formula & system & method & remark & ΔBE(O 1s) vs. gas-phase H2O (reference O bonded to 2 H) [eV] & initial-state contribution to the oxygen 1s chemical shift from oxygen with 2 bonded hydrogen neighbours in H2O vapour [eV] & O 1s BE shift due to final-state effects, referenced to O with 2 bonded H neighbors in H2O vapor [eV] \\
\hline
(101) surface of α-cristobalite SiO2 with a single-silanol density of 4.9 nm⁻² & O atom (in AlCl3HHfO2; bonded to H and Al; accepting an H bond from O) of the adsorbed product of the step Al-O-H* + HfCl4 → Al-O-HfCl3* + HCl (earlier: AlMe3 monomer binds at O-H and loses Me as CH4, then H2O replaces the grafted group's Me with OH, releasing CH4 (twice)), surface concentration Γ = 0.61 nm⁻² & r2SCAN ΔSCF on r2SCAN+rVV10 geometries & not checked against measurements; the product may have lower forms & -2.08 & -0.15 & -1.93 \\